1. InGaTe2 (space group P3m1), +2.4% biaxial strain in the (0001) plane: PET-OMat-S+D3(BJ) (machine-learned potential) frequency of the lowest Γ-point optical mode (negative values denote imaginary frequencies) 20.25 cm⁻¹
2. Zr2S3Se (space group P-3m1): r²SCAN+D3(BJ) atomic volume 23 Å³/atom
3. AgCd2AlTe4 (space group I-42m), at 3 GPa: PET-MAD-S 1.6+D3(BJ) (machine-learned potential) atomic volume 30 Å³/atom
4. CoSF (space group P3m1), on the lattice of IrSF: r²SCAN+rVV10 mean nearest-neighbour (NN) spacing 2.175 angstrom, average Co-site bond length (6 nearest neighbors) 2.187 angstrom
5. Ag3TaSe2Te2 (space group Cmm2): PET-OMAD-S (machine-learned potential) ΔEf -0.3 eV/atom
6. Mo3S3Se2Te (space group Cm), -0.75% biaxial strain in the (001) plane: r2SCAN meta-GGA theoretical bandgap 1.0 eV
7. In2O3 (space group C2/m): r2SCAN meta-GGA frequency of the lowest Γ-point optical mode (negative values denote imaginary frequencies) 45.96 cm⁻¹
8. CsHSe (space group P21/m): DFT (PBEsol) theoretical bandgap 2.6 eV
9. TlHI2 (space group C2/c): r²SCAN+rVV10 atomic volume 36 Å³/atom
10. Lu2RhNi3 (space group R-3m): r2SCAN meta-GGA atomic volume 15 Å³/atom
11. WC-type MoP: r2SCAN meta-GGA electronic density of states near the Fermi level (within about 0.2 eV) 0.376 states/eV per atom, mean magnitude of the group velocity on the Fermi surface 6.352 10⁵ m/s, free-carrier plasma energy averaged over all directions 5.530 eV, in-plane Drude plasma frequency 5.221 eV, intraband plasma frequency ωp (E ∥ c) 6.100 eV, ρ0λ averaged over transport directions 11.37 10⁻¹⁶ Ω m²
12. SiH3Br (space group Cmc21), at 4 GPa: r²SCAN+D3(BJ) theoretical lowest direct band-gap energy E_dir 5.009 eV